Simulation summary

DD-r2SCAN run on ZnGaInO4 (P2/m, #10), Hf_In–V_O, in the cation-ordered cell, at the In site with 6 O nearest neighbours (average bond 2.19 Å) and the O site with 3 In and 1 Zn nearest neighbours (average bond 2.12 Å), spin moment 1 μB for charge +2 and 0 μB for charge +1, with the charge-+2 state metastable (remark: one charge is never the lowest (negative U); the pair isn't bound at some charges; such values missed their lab check) finished: relaxation energy (charge +2, from the geometry of charge +1) = 1.35 eV, relaxation energy (charge +1, from the geometry of charge +2) = 1.04 eV
HISS run on 4H-SiC, P_C–V_Si, hexagonal (h) Si site and quasicubic (k) C site, spin moment 0 μB (q = -1) and 1 μB (q = -2), metastable at q = -2 (remark: the same atoms are lower as another defect; a lower electronic state was found; such values missed their lab check) finished: relaxation energy (charge -1, from the geometry of charge -2) = 1.07 eV, Huang Rhys factor (charge -1, from the geometry of charge -2) = 33, effective phonon energy (charge -1, along the -1/-2 configuration coordinate) = 30 meV, relaxation energy (charge -2, from the geometry of charge -1) = 0.83 eV, Huang Rhys factor (charge -2, from the geometry of charge -1) = 23, effective phonon energy (charge -2, along the -1/-2 configuration coordinate) = 33 meV
HISS run on β-Si3N4, Ir_i, N↑ − N↓ equivalent to 1 μB at q = -2 and 0 μB at q = -3, higher-lying local minimum at q = -2 (remark: one charge is never the lowest (negative U); such values missed their lab check) finished: relaxation energy (charge -2, from the geometry of charge -3) = 1.14 eV, Huang Rhys factor (charge -2, from the geometry of charge -3) = 37, effective phonon energy (charge -2, along the -2/-3 configuration coordinate) = 27 meV, relaxation energy (charge -3, from the geometry of charge -2) = 1.38 eV, Huang Rhys factor (charge -3, from the geometry of charge -2) = 41, effective phonon energy (charge -3, along the -2/-3 configuration coordinate) = 30 meV
r2SCAN meta-GGA run on monoclinic HfO2 (P21/c), interstitial Ti, net spin 0 μB at charge 0 and 1 μB at charge -1 (remark: the spin is unsure; a lower electronic state was found; such values missed their lab check) finished: relaxation energy (charge 0, from the geometry of charge -1) = 0.79 eV, Huang Rhys factor (charge 0, from the geometry of charge -1) = 42, effective phonon energy (charge 0, along the 0/-1 configuration coordinate) = 13 meV, effective phonon energy (charge -1, along the 0/-1 configuration coordinate) = 21 meV
HISS run on c-Si, Ga_Si–C_i, N↑ − N↓ equivalent to 0 μB at q = +1 and 1 μB at q = 0, higher-lying local minimum at q = 0 (remark: it has rearranged away from the named sites; from an extrapolated curve; such values missed their lab check) finished: relaxation energy (charge 0, from the geometry of charge +1) = 0.42 eV
HISS run on Si2N2O (Cmc2_1, #36), Sn_Si, μ_tot(q = -1) = 1 μB, μ_tot(q = -2) = 0 μB (remark: one charge is never the lowest (negative U); such values missed their lab check) finished: relaxation energy (charge -1, from the geometry of charge -2) = 2.32 eV, relaxation energy (charge -2, from the geometry of charge -1) = 2.04 eV
DD-r2SCAN run on monoclinic ZrO2, S_O, 3-fold Zr-coordinated O site, mean distance 2.09 Å, total magnetic moment 0 μB for q = +6 and 1 μB for q = +5, metastable configuration for q = +5 (remark: it has rearranged away from the named sites; one charge is never the lowest (negative U); an unsure charge correction; such values missed their lab check) finished: relaxation energy (charge +6, from the geometry of charge +5) = 1.02 eV, Huang Rhys factor (charge +6, from the geometry of charge +5) = 21, effective phonon energy (charge +6, along the +6/+5 configuration coordinate) = 42 meV, effective phonon energy (charge +5, along the +6/+5 configuration coordinate) = 40 meV
DD-r2SCAN run on alpha-Al2O3 (R-3c, #167), P_Al, μ_tot(q = -1) = 1 μB, μ_tot(q = -2) = 0 μB (remark: such values missed their lab check) finished: relaxation energy (charge -1, from the geometry of charge -2) = 2.11 eV, Huang Rhys factor (charge -1, from the geometry of charge -2) = 44, effective phonon energy (charge -1, along the -1/-2 configuration coordinate) = 43 meV, relaxation energy (charge -2, from the geometry of charge -1) = 1.83 eV, Huang Rhys factor (charge -2, from the geometry of charge -1) = 41, effective phonon energy (charge -2, along the -1/-2 configuration coordinate) = 38 meV
DD-r2SCAN run on alpha-quartz SiO2, Sb_Si, μ_tot(q = +1) = 0 μB, μ_tot(q = 0) = 1 μB (remark: such values missed their lab check) finished: relaxation energy (charge +1, from the geometry of charge 0) = 2.35 eV, relaxation energy (charge 0, from the geometry of charge +1) = 2.01 eV
HISS run on wurtzite AlN (P63mc), C on N's site, net spin 0 μB at charge +3 and 1 μB at charge +2 (remark: one charge is never the lowest (negative U); a lower electronic state was found; the spin is unsure; such values missed their lab check) finished: relaxation energy (charge +3, from the geometry of charge +2) = 1.52 eV, Huang Rhys factor (charge +3, from the geometry of charge +2) = 31, effective phonon energy (charge +3, along the +3/+2 configuration coordinate) = 46 meV, relaxation energy (charge +2, from the geometry of charge +3) = 1.55 eV, Huang Rhys factor (charge +2, from the geometry of charge +3) = 31, effective phonon energy (charge +2, along the +3/+2 configuration coordinate) = 46 meV
HISS run on wurtzite GaN (P63mc), Si on Ga's site next to a vacancy of N, net spin 1 μB at charge +3 and 0 μB at charge +2, in a metastable form at charge +2 (remark: one charge is never the lowest (negative U); the pair isn't bound at some charges; such values missed their lab check) finished: relaxation energy (charge +3, from the geometry of charge +2) = 1.03 eV, Huang Rhys factor (charge +3, from the geometry of charge +2) = 41, effective phonon energy (charge +3, along the +3/+2 configuration coordinate) = 23 meV, relaxation energy (charge +2, from the geometry of charge +3) = 1.09 eV, Huang Rhys factor (charge +2, from the geometry of charge +3) = 39, effective phonon energy (charge +2, along the +3/+2 configuration coordinate) = 25 meV
r2SCAN meta-GGA run on ZrHfO4 (Pc, #7), Cu_Hf, N↑ − N↓ equivalent to 3 μB at q = +2 and 4 μB at q = +1, higher-lying local minimum at q = +2 (remark: the same atoms are lower as another defect; may be a broken-symmetry spin state; one charge is never the lowest (negative U); the spin is unsure; one charge would lose its carrier to a band; from an extrapolated curve; such values missed their lab check) finished: relaxation energy (charge +2, from the geometry of charge +1) = 0.38 eV, Huang Rhys factor (charge +2, from the geometry of charge +1) = 8.4